DFT results

Cs2MnTe2 (Ibam, no. 72) was studied in r2SCAN+rVV10, where its density equals 4.47 g/cc, its decomposition energy ΔEd (compound minus competing phases) equals -33 meV atom⁻¹ and its atomisation energy per atom equals 3.12 eV atom⁻¹.

Si3S7 (P-1, no. 2) was studied in r2SCAN+rVV10, where its mean atomic volume equals 24.5 A^3/atom.

Within r2SCAN+U, Cu3FeGa2Rh2O9 (P-6m2) is found to have a heat of formation of -1.32 eV atom⁻¹.

Within r2SCAN+rVV10, RbNaHfTeO6 (F-43m) is found to have a shear modulus μ of 117 GPa and a tensile modulus of 289 GPa.